crystal & symmetry & method & result \\
\hline
Zr6CN5 & C2/m & DFT-r2SCAN & net magnetization 0.00 μB per atom \\
BaLaZr3Ru2PbS & P4/nmm, No. 129 & a learned potential, on a structure that the potential relaxed and DFT didn't & mean atomic volume of the structure optimised with a machine-learned potential and not with DFT 24.59 Å³/atom; E_f (MLIP energy and geometry, not DFT-relaxed) -0.997 eV/atom; MLP-predicted formation energy with respect to competing phases for a structure relaxed by the MLP only, without DFT 47 meV/atom \\
K3LuF6 & Ia-3, No. 206 & DFT-r2SCAN & net magnetization 0.00 μB per atom \\
BaRh2Se4 & P21/m & DFT-r2SCAN & net magnetization 0.00 μB per atom \\
Al2VO4 & Pnma, No. 62 & r²SCAN+U & V/N 10.2 Å³/atom \\
Ca6Cu5AuBiP5 & P-62m & r²SCANh & formation enthalpy -0.94 eV/atom \\
BaPd2Sn (101) surface & Pnma, No. 62 & DFT-r2SCAN & work function Φ 2.62 eV \\
Al35NbN36 & P3m1, No. 156 & DFT-HSE06 & calculated Eg^SOC 2.24 eV \\
Sc3GaO6 & R-3 & DFT-r2SCAN & density 4.39 g/cm3; formation energy ΔEcp relative to the most competing phases 11 meV/atom; cohesive energy 6.60 eV/atom \\
Hf2Cu2Ga3 (150) surface & Cmcm, No. 63 & DFT-r2SCAN & surface energy σ 1.78 J/m^2 \\
ErNiIn & P-62m, No. 189 & DFT-r2SCAN & shear modulus 32 GPa; modulus of elasticity 87 GPa \\
ScTaN & P4/nmm, No. 129 & DFT-r2SCAN & density 9.65 g/cm3; formation energy ΔEcp relative to the most competing phases 48 meV/atom; cohesive energy 7.00 eV/atom; density of states at the Fermi level 0.46 per eV per atom \\
BaAlSi (10-12) surface & P-6m2, No. 187 & DFT-r2SCAN & surface energy σ 0.86 J/m^2 \\
Y2Cu5Be2Al3 & C2/m, No. 12 & r²SCAN, Reuss's bound at 300 K & bulk modulus (Reuss bound) at 300 K calculated with r²SCAN 106.2 GPa \\
Fe10Pd17Al3 & C2 & DFT-r2SCAN & net magnetization 1.18 μB per atom \\
B11C12N9 & Pm, No. 6 & DFT-HSE06 & calculated Eg 0.00 eV \\